Computed values

Formula & Symmetry & Functional & Bulk modulus K [GPa] \\
\hline
ordered MgSe0.75Te0.25 & R3m & PET-OMat-S (machine-learned potential) & 41 \\